Computed values

Crystal  Space group  Method  Palladium 4d density of states at the Fermi energy per eV per palladium atom  Platinum 5d density of states at the Fermi energy per eV per platinum atom  Gold 5d density of states at the Fermi energy per eV per gold atom
PdPtAu14  Amm2  r2SCAN meta-GGA  0.40  0.45  0.090